According to HSE06, Hf2GeN4 in I-42d, tetragonal (remark: doubtful: it includes the strain energy of another functional's geometry) has an excess enthalpy over a mechanical mixture of I-43d Hf3N4 and I-43d Ge3N4 of 46.40 meV/atom.